Computed values

Compound & Symmetry & Method & Result \\
\hline
LiBaAs & P6_3/mmc & r2SCAN+rVV10 & magnetic moment 0.00 μB/atom \\
TlBaInF6 & F-43m & HSE06 & calculated E_g 6.15 eV \\